DFT results

## tetragonal hafnium zirconium nitride (HfZrN2) in P4/mmm, (110) surface plane, 4.6 Å thick film
WC results
electronic density of states near the Fermi level (within about 0.2 eV): 0.494 states/eV per atom

## Co4AlGa3 in Im-3m
LDA results
formation energy per atom: -0.48 eV per atom

## tetragonal intermetallic SrAl4 in I4/mmm, (100) surface plane, 13.2 Å thick film
r²SCAN+D4 results
remark: doubtful: it includes the strain energy of another functional's geometry
surface energy per unit area: 0.92 J/m2

## rhombohedral V2CSi in R-3m, (11-20) surface plane, 8.6 Å thick film
PBE results
remark: doubtful: it includes the strain energy of another functional's geometry
surface energy per unit area: 2.30 J/m2

## monoclinic GeSi3O8 in C2, neutral oxygen interstitial (O_i), supercell of 24 atoms
r2SCAN results
maximum displacement of a host atom from its unrelaxed position: 0.808 Å

## monoclinic NbMoS2Se2 in Pm
GFN1-xTB (tight binding) results
calculated band gap: 0.00 eV

## fcc Ir, (001) surface plane, 7.7 Å thick film
PBE results
electronic density of states near the Fermi level (within about 0.2 eV): 1.442 states/eV per atom

## γ′-TiCo3, (111) surface plane, 8.2 Å thick film
r2SCAN results
remark: doubtful
work function: 4.98 eV

## anatase-type SnO2 in I4_1/amd
PBE results
B_0: 139 GPa
experiment: SnO2 (rutile, P42/mnm): bulk modulus 218 GPa (K' assumed 7)

## trigonal indium aluminum phosphide (InAl2P3) in P3m1, (11-20) surface plane, 5.9 Å thick film
PBE+D3 results
remark: doubtful: it includes the strain energy of another functional's geometry
surface energy per unit area: 0.98 J/m2

## trigonal ZrSSe in P3m1, two-dimensional crystal, 3-layer slab
SCAN results
remark: doubtful
electron affinity: 5.22 eV

## monoclinic tantalum molybdenum sulfide (TaMoS4) in Pm, two-dimensional crystal, thickness 1 layer
PBE results
electronic density of states near the Fermi level (within about 0.2 eV): 0.457 states/eV per atom